Formula	Space group	Case	Method	Remark	Result
(110) tetragonal Hf3Mn2Fe surface	P4/mmm	8.8 Å film	r2SCAN meta-GGA	doubtful: it includes the strain energy of another functional's geometry	surface energy σ 1.90 J m⁻²
GaAlSe3	C2/m	sheet, 2 layers	HSE06+D3(BJ)	-	E_vac − E_CBM 4.20 eV
(010) orthorhombic HfAu5 surface	Cmmm	12.0 Å film	PET-OMat-S (machine-learned potential)	-	surface energy σ 0.81 J m⁻²
triclinic Mg2SiGePAs3	P1	-	B1WC	doubtful: it includes the strain energy of another functional's geometry	Mg2Si2PAs3–Mg2Ge2PAs3 mixing energy (C2 endmembers as reference) -0.508 meV atom⁻¹
orthorhombic NbRhSi	Pnma	Si_{Rh}×, 24-atom cell	r2SCAN meta-GGA	-	average outward displacement of the defect's nearest neighbors 0.091 angstrom; maximum host-atom displacement 0.131 angstrom
(110) tetragonal NbGa surface	I4_1/amd	7.7 Å film	PET-OMAD-S (machine-learned potential)	-	surface energy σ 1.76 J m⁻²
orthorhombic InVO4	Cmcm	Pd_{V}, 1 in 6	r2SCANh	-	calculated widest DOS gap near the Fermi level EF 1.630 eV; calculated HOMO-LUMO gap 1.630 eV; M_tot per cell 1 μB; largest single-site spin moment (m_max) 0.380 μB
orthorhombic MgLa2Zn3Al4	C222	Hg_{Al} (site 1 of 3), 1 in 12	GGA-PBEsol	-	energy of substitution 0.17 eV
orthorhombic Co4Ni3Pt3	Cmmm	-	GGA-PBEsol	doubtful: it relaxed to a cell whose proportions differ from the given one's by over 8%	formation energy from the elements -0.07 eV per atom
Cu3AsSe4	I-42m	Br substituting for Se, 1 in 16	SOGGA	-	average DOS within approximately ±0.4 eV of the Fermi level 0.421 states/eV per atom
(11-20) rhombohedral CdCN2 surface	R-3m	5.3 Å film	sX-LDA	-	E_vac − E_CBM 2.82 eV
orthorhombic Ti2Pt3	Fmmm	-	GGA-PBEsol	-	cell volume per atom 15.4 Å^3/atom